First-principles data

PET-MAD (a learned potential, unrelaxed) predicts that substitutional B on Si site 1 of plane 1, with 4 Si nearest neighbors, in sample 8 of an amorphous Ti0.50Si0.50 contact to Si has an E_seg relative to the bulk of -0.275 eV.

PET-MAD (a learned potential, unrelaxed) gives In for Si in plane 3 (site 3, with 4 Si as neighbours) at a contact of amorphous Hf0.50Si0.50 on Si, sample 4 an E_seg relative to the bulk of -0.222 eV.